- tetragonal F₂O₂PdRaSr in I4mm, #107: r2SCAN meta-GGA unscreened free-carrier plasma energy ħω_p 1.66 eV, smallest principal Drude plasma energy ħω_p 0.02 eV, lowest plasmon energy 0.79 eV, threshold photon energy ħω_ib for interband absorption 1.18 eV, optical transparency window width ΔE above the plasmon 0.39 eV, solar-weighted absorptance of an optically thick sample 83 %
- monoclinic CaSn₆Sr₂ in C2/m, #12: r2SCAN meta-GGA unscreened free-carrier plasma energy ħω_p 2.85 eV, smallest principal Drude plasma energy ħω_p 1.85 eV, lowest plasmon energy 11.97 eV, Q_LSP (−ε′/ε″) at 633 nm 0.04, solar-weighted absorptance of an optically thick sample 42 %, T_vis of a 10 nm film 20 %
- monoclinic AgPd₂Sc₂ in C2/c, #15: r2SCAN meta-GGA unscreened free-carrier plasma energy ħω_p 3.32 eV, smallest principal Drude plasma energy ħω_p 2.44 eV, lowest plasmon energy 10.23 eV, Q_LSP (−ε′/ε″) at 633 nm 0.12, solar-weighted absorptance of an optically thick sample 44 %, T_vis of a 10 nm film 35 %
- monoclinic NiP₄Ru in P2/m, #10: r2SCAN meta-GGA unscreened free-carrier plasma energy ħω_p 2.94 eV, smallest principal Drude plasma energy ħω_p 2.41 eV, lowest plasmon energy 22.12 eV, solar-weighted absorptance of an optically thick sample 54 %, T_vis of a 10 nm film 22 %, width of the hyperbolic region 0.00 eV